First-principles data

1. gas-phase dissociative ionization e⁻ + Al(OiPr)2 → Al(OiPr)⁺ + OiPr + 2 e⁻: ωB97M-V//ωB97X-D3(BJ) (remark: not checked against measurements) thermochemical reaction threshold ΔE(0 K) 11.24 eV
2. dissociative ionization of gaseous HfCl3(NSi2H6) to HfCl3⁺ + NSi2H6 + 2e⁻ by electron impact: PBE0-D3(BJ)//ωB97X-D3(BJ) (remark: not checked against measurements) thermochemical reaction threshold ΔE(0 K) 12.66 eV
3. gas-phase dissociative electron attachment e⁻ + HfCp(NH2)2 → Hf(NH2)2⁻ + Cp: PBE0-D3(BJ)//ωB97X-D3(BJ) (remark: not checked against measurements) thermochemical reaction threshold ΔE(0 K) 4.15 eV
4. gas-phase dissociative ionization e⁻ + Mo(NtBu)Me2 → Mo(NtBu)Me⁺ + CH3 + 2 e⁻: r2SCAN-D4//ωB97X-D3(BJ) (remark: not checked against measurements) thermochemical reaction threshold ΔE(0 K) 8.78 eV
5. gas-phase EI fragmentation pathway ZnH(OH) + e⁻ → Zn(OH) + H⁺ + 2e⁻: r2SCAN-D4//ωB97X-D3(BJ) (remark: not checked against measurements) thermochemical reaction threshold ΔE(0 K) 17.01 eV
6. gas-phase dissociative ionization e⁻ + AlCl(NEtMe) → AlCl⁺ + NEtMe + 2 e⁻: B2GP-PLYP-D3(BJ)//ωB97X-D3(BJ) (remark: not checked against measurements) thermochemical reaction threshold ΔE(0 K) 11.05 eV
7. gas-phase ion-pair formation e⁻ + Si(nPr)(OMe)2 → Si(OMe)2⁺ + nPr⁻ + e⁻: PBE0-D3(BJ)//ωB97X-D3(BJ) (remark: not checked against measurements) thermochemical reaction threshold ΔE(0 K) 10.25 eV
8. gas-phase dissociative ionization e⁻ + tBu → CMe2 + CH3⁺ + 2 e⁻, parent molecule: tert-butyl radical: ωB97M-V//ωB97X-D3(BJ) (remark: not checked against measurements; a ground state's spin is unsure) thermochemical reaction threshold ΔE(0 K) 13.68 eV
9. the gas-phase dissociative electron attachment e⁻ + SnMeBr → SnBr⁻ + CH3: CCSD(T)//ωB97X-D3(BJ) (remark: not checked against measurements) thermochemical reaction threshold ΔE(0 K) 0.91 eV
10. reaction O3(g) + e⁻ → O2(g) + O⁻(g), parent molecule: ozone: r2SCAN-D4//ωB97X-D3(BJ) (remark: not checked against measurements) thermochemical reaction threshold ΔE(0 K) -0.60 eV
11. gas-phase dissociative ionization e⁻ + SiH3(OSiMe3) → SiH3 + OSiMe3⁺ (rearranged) + 2 e⁻: PBE0-D3(BJ)//ωB97X-D3(BJ) (remark: not checked against measurements) thermochemical reaction threshold ΔE(0 K) 11.27 eV
12. reaction SbFCl(g) + e⁻ → SbF(g) + Cl⁻(g): B2GP-PLYP-D3(BJ)//ωB97X-D3(BJ) (remark: not checked against measurements) thermochemical reaction threshold ΔE(0 K) -0.23 eV